DFT results

Calculations on full-Heusler MgPd2Sb with r2SCAN meta-GGA yield a volume of 17.1 Å³ per atom.

Calculations on the (0001) surface of BaTh2N3 (P-3m1) (another cut) with DFT (PBE) yield a surface energy γ of 0.83 J m-2.

Calculations on cubic Sr4PtAl6O12 (I-43m) with r2SCAN meta-GGA yield a volume of 17.5 Å³ per atom.

With PBE, we obtain for Pt/Pd/Au(111) under −2% strain at 300 °C and 100 Pa an E_exch with layer 2 (minimum) of 0.12 eV, an activation energy for O + H of 1.30 eV, an energy barrier for the OH + H reaction of 0.45 eV and a log10 of the surface cleaning time in seconds of -2.08.

Calculations on GaN, doped with 10^15.7 cm⁻³ Mg and 10^19 cm⁻³ In, grown at 1400 °C with anion share 1 and 10^0 bar of hydrogen, annealed at 850 °C with r2SCAN (remark: hydrogen from H2 or its compound with the anion, whichever gives it the lower chemical potential) yield an EF(300 K) of 0.263 eV and an acceptor ionization energy EA of 0.218 eV.

With r2SCAN meta-GGA, we obtain for orthorhombic NbCuB (Cmcm) a D_calc of 8.01 g/cc, a cohesive energy Ec of 5.94 eV per atom and a total density of states (TDOS) at EF of 0.374 per eV per atom.

Calculations on ThCoGe2Si (I4mm) with r2SCAN meta-GGA yield a D_calc of 8.79 g/cc, an E_hull (compound itself excluded from the hull) of 68 meV/atom, a cohesive energy Ec of 5.15 eV per atom and a total density of states (TDOS) at EF of 0.29 per eV per atom.

With r2SCAN meta-GGA, we obtain for BaBiO2Cl (Cmcm) a D_calc of 6.22 g/cc, an E_hull (compound itself excluded from the hull) of -58 meV/atom and a cohesive energy Ec of 4.50 eV per atom.

With DFT (PBE), we obtain for orthorhombic YSn2(021) (Cmcm) an electron work function of 4.21 eV.

With HSE06 hybrid DFT, we obtain for TiNF (I41md) a calculated E_gap of 3.04 eV.

Calculations on tetragonal InPaO4 (P4/mmm) with r2SCAN meta-GGA yield a volume of 12.4 Å³ per atom.

With DFT (PBE), we obtain for anti-CdI2-type Ta2C(0001) an electron work function of 4.82 eV.